orthorhombic CuMgY (Pbcm, orthorhombic), In replacing Mg (In_Mg), 1 in 8
functional: r2SCAN
lattice parameter along the a axis: 5.430 Å
cell length b: 8.193 Å
length of lattice vector c: 5.717 Å
average distance from the impurity site to the 6 nearest atoms: 2.873 Å
relative variation of the volume per atom: -0.184 %

trigonal AgInP2Se6 (P-31c, trigonal), Au replacing Ag (Au_Ag), 1 in 4
functional: r²SCAN+D3(BJ)
lattice parameter along the a axis: 6.486 Å
length of lattice vector c: 13.41 Å
relative variation of the volume per atom: 0.237 %